| formula | space group | system | functional | remark | result |
|---|---|---|---|---|---|
| hexagonal PbZnSe₂ | P6₃mc | 2D form, 1 layer | GW (G0W0@HSE06) | - | calculated direct gap E_g,dir 1.605 eV |
| (010)-oriented monoclinic Pb₆Se₅ surface | C2/m | 6.3 Å film | r2SCAN | - | electron affinity χ 4.81 eV |
| (010)-oriented monoclinic CoPt₂Ni₃ surface | Cm | 7.9 Å film | HSE06 | doubtful: it includes the strain energy of another functional's geometry | γ_surf 1.91 J/m^2 |
| Ac2FeN3 | Immm | - | r2SCAN | - | calculated largest eigenvalue gap in the neighborhood of the Fermi level 0.394 eV; calculated ε(lowest unoccupied) − ε(highest occupied) 0.394 eV |
| Ti8Mo4NiRh3 | Pm-3m | - | MS-PBEl | doubtful: it includes the strain energy of another functional's geometry | ΔH_mix relative to Ti₂MoNi (Fm3̄m) and Ti₂MoRh (Fm3̄m) -3.972 meV/atom |
| triclinic MoPt₂Se₂S₃Te | P1 | - | rev-vdW-DF2 | - | ΔH_mix relative to MoPt₂Se₅Te (Cm) and MoPt₂S₅Te (Cm) -1.406 meV/atom |
| orthorhombic Hf₂ZrTl₆Ga₃ | Fmmm | - | PBEsol | - | speed of sound (longitudinal, polycrystalline) 3.349 km/s; transverse acoustic velocity v_T in polycrystalline form 1.808 km/s; Θ_D (elastic) 217.2 K |
| trigonal PdPtGe | P31m | - | PBEsol | - | density of states within about 0.4 eV of the Fermi energy 0.229 states/eV per atom |